DFT results

crystal; space group; case; functional; remark; result
Pt2Zr2Te3Se5; Pm, #6; -; MS0; doubtful: it includes the strain energy of another functional's geometry; formation energy per atom -0.85 eV per atom
Ge5Te6; C2/m, #12; -; PBEsol; -; lowest zone-center optical phonon frequency (negative if imaginary) 37.61 1/cm
Cu2Pd5Mo; Fmmm, #69; -; r2SCAN; -; volume per atom 14.1 Å3/atom
Ba2LaNbO6; C2/m; Ga substituting for Nb, 1 in 4; RS-DDH; -; "theoretical widest band gap in the vicinity of the Fermi level 3.406 eV; theoretical HOMO-LUMO energy gap ΔE_HL 0.704 eV; total spin moment per cell 2 μB; maximum site-projected spin moment 0.352 μB"
Al8Fe4Eu; I4/mmm, #139; neutral O_i, 26-site supercell; r2SCAN; -; "density of electronic states g(E) within roughly 0.4 eV on either side of the Fermi level 0.748 states/eV per atom; electron spin polarization in an energy window around E_F 11.86 %; total spin moment per cell 29.07 μB; maximum site-projected spin moment 6.623 μB"
PbMnBr4; P2/m; sheet, 3 layers; PBEsol+DMFT; -; theoretical band gap 3.56 eV
CuPtFe; Imm2, #44; -; LDA; -; "density of electronic states g(E) within roughly 0.2 eV on either side of the Fermi level 0.662 states/eV per atom; mean Fermi velocity ⟨v_F⟩ 3.982 10⁵ m/s; electron spin polarization in an energy window around E_F -49.51 %; maximum site-projected spin moment 2.778 μB"
InCdCsP2; C2/m, #12; S_P (3-fold site), substitution level 1/12; LDA; doubtful: it includes the strain energy of another functional's geometry; ΔE_sub -0.86 eV
AuTa4; -; (001)-oriented slab, approx. thickness: 11 Å, orientation: {110} (parent cubic basis), substitution: Mo for outermost Ta; PBEsol; -; vacuum work function 4.50 eV
In2Si2O7; C2/m; Te substituting for In, 1 in 10; r2SCAN+SOC; doubtful: a missing or small moment may come from starting with too little spin, or none; ΔE_sub 4.84 eV
CrSeBr; P3m1, #156; nanosheet, 2L; HSE06; doubtful; VBM depth below vacuum 5.84 eV
TiIrCuAl6; P4mm; neutral Al vacancy (next to 6 Al, 2 Cu and 2 Ir), 36-atom cell, from the pure elements; PBEsol; -; defect formation energy 1.38 eV
CoZrLiGe; F-43m, #216; neutral Co_Li, 32-site supercell; TM; -; "theoretical widest band gap in the vicinity of the Fermi level 0.577 eV; theoretical HOMO-LUMO energy gap ΔE_HL 0.577 eV"
CoNi2Se4; C2/m; (010) surface, 7.2 Å film; r2SCAN; -; theoretical band gap 0.00 eV
(001)-oriented TlK2Cl3 surface; Immm, #71; slab thickness = 13.3 Å; r2SCAN; -; VBM depth below vacuum 5.17 eV
spinel Ga2ZnO4; Fd-3m, #227; Au_Ga, with 12.5% gold; HSE06; -; "theoretical HOMO-LUMO energy gap ΔE_HL 1.554 eV; total spin moment per cell 2 μB; maximum site-projected spin moment 0.905 μB"
Mg3Au4Zn; P4/mmm; -; r2SCAN; -; formation energy per atom -0.52 eV per atom
InZnScY; F-43m, #216; neutral V_In, 32-atom supercell, elemental reference states; SG4; doubtful: it includes the strain energy of another functional's geometry; defect formation energy 2.06 eV
Si2CN4; Pc; -; MS-PBEl; -; "theoretical widest band gap in the vicinity of the Fermi level 4.903 eV; theoretical HOMO-LUMO energy gap ΔE_HL 4.903 eV"
Heusler ScCu2Ga; Fm-3m; (110) surface, 4.3 Å film; WC; -; density of electronic states g(E) within roughly 0.2 eV on either side of the Fermi level 0.513 states/eV per atom
(100)-oriented Cd2SeTe surface; P4/nmm, #129; slab thickness = 4.2 Å; r2SCAN; -; theoretical direct band gap 0.967 eV
(010)-oriented Ag2GeS2Te surface; Imm2, #44; slab thickness = 11.9 Å; PBEsol; -; specific surface energy 0.27 J m-2
Zn2HgCd3Te6; Pm, #6; Sb_Te (next to 1 Cd and 3 Zn), substitution level 1/12; LDA; doubtful: it includes the strain energy of another functional's geometry; ΔE_sub 1.32 eV
CsLiCdO2; C2/m; neutral H interstitial, 30-atom cell; HSE06; -; "theoretical widest band gap in the vicinity of the Fermi level 2.569 eV; theoretical HOMO-LUMO energy gap ΔE_HL 0.000 eV"